RhFe₂Sc₃Ge₃ (Amm2)
functional: r²SCAN
electrons per atom (filled shells, Ge 4s): 1.4
band centre from the Fermi level (filled shells, Ge 4s): -9.15 eV
electrons per atom (filled shells, Ge 4p): 3.3
band centre from the Fermi level (filled shells, Ge 4p): -2.99 eV

Pt₅SrSi₂ (Immm)
functional: r²SCAN
electrons per atom (filled shells, Pt 5d): 9.1
band centre from the Fermi level (filled shells, Pt 5d): -3.89 eV
electrons per atom (filled shells, Si 3p): 2.9
band centre from the Fermi level (filled shells, Si 3p): -5.03 eV

Ga₃Cr₄Ti₂C₃ (C2/c)
functional: r²SCAN
electrons per atom (filled shells, Ga 4p): 2.3
band centre from the Fermi level (filled shells, Ga 4p): -3.57 eV
electrons per atom (filled shells, C 2p): 3.3
band centre from the Fermi level (filled shells, C 2p): -4.58 eV

CmSF (P4/nmm)
functional: r²SCAN
electrons per atom (filled shells, F 2p): 5.5
band centre from the valence band top (filled shells, F 2p): -5.58 eV

Sr4CoSbO8 (Cmmm)
functional: r2SCAN+U
electrons per atom (filled shells, Co 3d): 6.8
band centre from the valence band top (filled shells, Co 3d): -4.66 eV
electrons per atom (filled shells, Sb 5s): 0.6
band centre from the valence band top (filled shells, Sb 5s): -8.25 eV
electrons per atom (filled shells, Sb 5p): 1.0
band centre from the valence band top (filled shells, Sb 5p): -4.83 eV

PaCs₂Br₅Cl (I4mm)
functional: r2SCAN+rVV10
electrons per atom (filled shells, Cs 5p): 6.0
band centre from the valence band top (filled shells, Cs 5p): -8.92 eV
electrons per atom (filled shells, Pa 6d): 2.3
electrons per atom (filled shells, Pa 5f): 1.9
band centre from the valence band top (filled shells, Pa 5f): -1.39 eV
electrons per atom (filled shells, Br 4p): 5.4

PtGeBi (P2₁3)
functional: r²SCAN
electrons per atom (filled shells, Bi 6s): 1.8
band centre from the Fermi level (filled shells, Bi 6s): -10.92 eV
electrons per atom (filled shells, Bi 6p): 3.0
band centre from the Fermi level (filled shells, Bi 6p): -3.13 eV

TiSbTe₄ (C2/m)
functional: r2SCAN+rVV10
electrons per atom (filled shells, Ti 3d): 2.7
band centre from the Fermi level (filled shells, Ti 3d): -1.98 eV
electrons per atom (filled shells, Sb 5s): 1.8
band centre from the Fermi level (filled shells, Sb 5s): -9.16 eV
electrons per atom (filled shells, Sb 5p): 2.8
electrons per atom (filled shells, Te 5s): 1.9

CrNbSi (P6̄2m)
functional: r²SCAN
electrons per atom (filled shells, Nb 4d): 4.4
band centre from the Fermi level (filled shells, Nb 4d): -2.63 eV
electrons per atom (filled shells, Cr 3d): 5.1
band centre from the Fermi level (filled shells, Cr 3d): -2.27 eV
electrons per atom (filled shells, Si 3p): 3.0
band centre from the Fermi level (filled shells, Si 3p): -3.74 eV

CeSb2 (Cmce)
functional: r2SCAN+rVV10
electrons per atom (filled shells, Sb 5p): 3.4
band centre from the Fermi level (filled shells, Sb 5p): -2.37 eV

Tl₃Rb₃As₂ (Cmcm)
functional: r2SCAN+rVV10
electrons per atom (filled shells, Rb 4p): 6.0
band centre from the Fermi level (filled shells, Rb 4p): -12.36 eV
electrons per atom (filled shells, Tl 6s): 1.7
band centre from the Fermi level (filled shells, Tl 6s): -5.92 eV
electrons per atom (filled shells, Tl 6p): 1.7
electrons per atom (filled shells, As 4s): 1.6

Sn₂Pt₂TaLa (Pmn2₁)
functional: r²SCAN
electrons per atom (filled shells, La 5d): 2.3
band centre from the valence band top (filled shells, La 5d): -2.33 eV
electrons per atom (filled shells, La 4f): 0.2
band centre from the valence band top (filled shells, La 4f): -2.21 eV
electrons per atom (filled shells, Ta 5d): 3.8
band centre from the valence band top (filled shells, Ta 5d): -2.74 eV

AuV2Te6 (C2/m)
functional: r2SCAN+rVV10
electrons per atom (filled shells, Te 5p): 4.3
band centre from the Fermi level (filled shells, Te 5p): -2.83 eV

GaCoZr (P6̄2m)
functional: r²SCAN
electrons per atom (filled shells, Zr 4d): 3.1
band centre from the Fermi level (filled shells, Zr 4d): -1.98 eV
electrons per atom (filled shells, Co 3d): 7.7
band centre from the Fermi level (filled shells, Co 3d): -2.06 eV
electrons per atom (filled shells, Ga 4s): 1.2
band centre from the Fermi level (filled shells, Ga 4s): -6.78 eV

LaMg2Pd9 (P4/mmm)
functional: r²SCAN
electrons per atom (filled shells, La 5d): 2.2
band centre from the Fermi level (filled shells, La 5d): -2.98 eV
electrons per atom (filled shells, La 4f): 0.3
band centre from the Fermi level (filled shells, La 4f): -2.37 eV
electrons per atom (filled shells, Pd 4d): 9.4
band centre from the Fermi level (filled shells, Pd 4d): -2.52 eV

SnSc₆Sb₅ (C2/m)
functional: r2SCAN+rVV10
electrons per atom (filled shells, Sb 5s): 1.6
band centre from the Fermi level (filled shells, Sb 5s): -9.07 eV
electrons per atom (filled shells, Sb 5p): 4.0
band centre from the Fermi level (filled shells, Sb 5p): -2.22 eV